First-principles data

- rutile SnO2 in P42/mnm, Hg on Sn's site, charge +1, spin 1/2, about C2h symmetry, nucleus: Sn with 6 O at 2.03 to 2.07 Å, 2.04 Å from the atom with the most spin, mean of 2 alike: r²SCAN on HSE06 geometries (remark: the isotropic part lacks core polarization) isotropic ¹¹⁹Sn hyperfine coupling a 133 MHz, axial ¹¹⁹Sn hyperfine coupling b (A∥ = a + 2b) -2.09 MHz